First-principles data

Ru<sub>2</sub>W<sub>3</sub> (space group R-3m)
functional: LAK
average DOS within approximately ±0.2 eV of the Fermi level: 0.643 states/eV per atom

Al<sub>4</sub>CoIr<sub>2</sub> (space group P4/mmm)
functional: r2SCAN+rVV10
average DOS within approximately ±0.2 eV of the Fermi level: 0.313 states/eV per atom
spin polarisation near the Fermi level: 37.35 %
largest on-site spin moment: 0.908 μB

Sr<sub>2</sub>SeI<sub>2</sub> (space group R-3m)
functional: r2SCAN+D3(BJ)
mean atomic volume: 39 Å³/atom

GaAlK<sub>2</sub>Se<sub>4</sub> (space group C2), C2-ordered, unlike-pair fraction 33%
functional: r2SCAN-L
remark: doubtful: it includes the strain energy of another functional's geometry
heat of formation: -1.1 eV/atom

Ti2N2Se (space group P-3m1)
functional: LDA
average DOS within approximately ±0.2 eV of the Fermi level: 0.164 states/eV per atom

C5Cl3BrOS (space group P21/c)
functional: r2SCAN+D3(BJ)
m<sub>e</sub>*: 4.16 m0

HfGa<sub>2</sub>BaO<sub>6</sub> (space group R-3)
functional: MACE-MPA-0+D3(BJ) (machine-learned potential)
heat of formation: -2.7 eV/atom

A15 RhCr<sub>3</sub>, +1% biaxial strain in (001), no Poisson relaxation
functional: r2SCAN+SOC
calculated band gap E<sub>g</sub>: 0.0 eV
experiment: unstrained RhCr3 (A15, Pm-3n): band gap 0 eV (a metal, no gap)

Th<sub>2</sub>NAsO (space group Cm)
functional: MACE-MPA-0+D3(BJ) (machine-learned potential)
bulk modulus B<sub>0</sub>: 123 GPa

MnRu2Co3 (space group C2/m)
functional: PBEsol
remark: doubtful
mean atomic volume: 11 Å³/atom

Pt<sub>3</sub>SeS<sub>3</sub>Te<sub>2</sub> (space group P3m1), P3m1-ordered, unlike-pair fraction 0%
functional: r2SCAN+D3(BJ)
average DOS within approximately ±0.4 eV of the Fermi level: 0.260 states/eV per atom
energy relative to the P3m1 ordering with 33% unlike pairs: 6.797 meV per atom

Co<sub>2</sub>ZrAs<sub>2</sub> (space group P-3m1)
functional: MACE-MPA-0 (machine-learned potential)
mean atomic volume: 16 Å³/atom